Simulation summary

At the TASK level, an O vacancy with 2 N in place of 2 O beside it near the interface of amorphous HfO2 on amorphous SiO2 (0.3 Å into the amorphous HfO2 from interface 1) (remark: one site in one model; shallow levels aren't counted; involves a charge at which two N have bonded as N2 or its anion; the defect moves or rebonds away from this site; includes a wider rearrangement of the stack) shows a stable charge state at the VBM of amorphous HfO2 of 6 e and an equilibrium charge state at E_F = E_C in a-HfO2 of -2 e.